Computed values

## otherwise H-terminated Si(110), reaction BH3(g) → BH2* + H* (dissociative adsorption) at two bonded surface atoms (bare Si and bare Si), slab model with a 1.25 nm² lateral cell
rev-vdW-DF2//r2SCAN+rVV10 results
remark: not checked against measurements
reaction energy from separated reactants to product: -2.01 eV